{"formula": "orthorhombic Cr3BC", "sg": "#63", "case": "treated as non-magnetic", "xc": "r2SCAN", "formation energy from the elements [eV atom⁻¹]": -0.10}
{"formula": "Sc2MnRh5B2", "sg": "P4/mbm", "xc": "PBE", "formation energy from the elements [eV atom⁻¹]": -0.75}
{"formula": "cubic LiZrPtAl", "sg": "#216", "xc": "r2SCAN", "formation energy from the elements [eV atom⁻¹]": -0.96}
{"formula": "tetragonal Cu2MnBr4", "sg": "#121", "xc": "r²SCAN+U+rVV10", "formation energy from the elements [eV atom⁻¹]": -0.68}
{"formula": "NaNbO3", "sg": "R3c", "observed": "NaNbO3 (Pbcm): formation enthalpy = -1315.9 kJ/mol, or -2.7277 eV/atom (298 K)", "xc": "r²SCAN+U", "formation energy from the elements [eV atom⁻¹]": -2.83}
{"formula": "orthorhombic ZnSiP2 (zinc silicon phosphide)", "sg": "#33", "observed": "ZnSiP2 (I-42d): formation enthalpy = -123.9 kJ/mol", "xc": "HSEsol", "formation energy from the elements [eV atom⁻¹]": -0.38}
{"formula": "BaZn(CO3)2", "sg": "P63/m", "xc": "r2SCAN", "formation energy from the elements [eV atom⁻¹]": -1.99}
{"formula": "MnVOF3", "sg": "Amm2", "xc": "r²SCAN+rVV10", "formation energy from the elements [eV atom⁻¹]": -2.89}